{"compound": "GeSb2Te4 (GST124)", "system": "sheet", "method": "rev-vdW-DF2", "remark": "doubtful", "valence band maximum below the vacuum level [eV]": 4.8}